Computed values

With r²SCAN+U, we obtain for CaMgP₂O₇ [P1̄] a bulk modulus K of 78 GPa.

With r²SCAN+rVV10, we obtain for SrGaGe [P6₃/mmc] a bulk modulus K of 53 GPa.

With r²SCAN, we obtain for Y₆MgSi₂S₁₄ [P3] a bulk modulus K of 72 GPa.

Calculations on Sc3AlC4 [Immm] with r²SCAN yield a bulk modulus K of 172 GPa.

With r²SCAN+rVV10, we obtain for orthorhombic BaGeO₃ a bulk modulus K of 59 GPa.

Calculations on CsHgBrCl₂ [P4/mmm] with r²SCAN yield a bulk modulus K of 32 GPa.

With r²SCAN, we obtain for TmCuAgIn [F4̄3m] a bulk modulus K of 95 GPa.

Calculations on Sr₃Nb₄O₁₂ [Im3̄] with r²SCAN yield a bulk modulus K of 185 GPa.

Calculations on Sc₁₅MoC₈ [P3m1] with r²SCAN yield a bulk modulus K of 86 GPa.

Calculations on Ni₂HfSi [P6₃/mmc] with GGA-PBEsol yield a bulk modulus K of 198 GPa.

With r²SCAN+U, we obtain for LaY₇Cr₈Te₈O₄₈ [P1̄] a bulk modulus K of 159 GPa.

Calculations on Sc₂GeSe [I4₁/amd] with r²SCAN+rVV10 yield a bulk modulus K of 85 GPa.

Calculations on BaCaTi₂O₆ [Pmm2] with r²SCAN yield a bulk modulus K of 114 GPa.

With r²SCAN, we obtain for Mn₆Co₆Ga₃Ge [R3̄m] a bulk modulus K of 146 GPa.

Calculations on FeSb₂O₆ [P4₂/mnm] with r²SCAN yield a bulk modulus K of 191 GPa.

With r²SCAN, we obtain for VMo₃B₄ [Amm2] a bulk modulus K of 316 GPa.